Simulation summary

Calculations on zinc-blende boron arsenide (+1.5% biaxial strain in the (001) plane) with GW (G0W0 from PBE) yield a calculated minimum direct energy gap of 3.839 eV. Experimentally, unstrained BAs (F-43m) has a smallest direct gap of 4.12 eV (298 K, ellipsometry).